DFT results

PET-OMat-S (machine-learned potential) gives NbMnNiGa [F-43m] a mean atomic volume of 14 A^3/atom. DFT-PBEsol gives CsGaBr₄ (cesium tetrabromogallate) [Pnma, #62] a mean atomic volume of 38 A^3/atom. DFT-r2SCAN gives NbW₂B₆ (niobium tungsten boride) [R3̄m, #166] a mean atomic volume of 9 A^3/atom. DFT-HSE06 gives ordered NaLuSe₁.₂₅S₀.₇₅ [Cm, #8] a mean atomic volume of 24 A^3/atom.